{"compound": "Mo4Se4TeS3", "system": "sheet", "method": "DFT-PBE", "formation energy [eV/atom]": -0.57}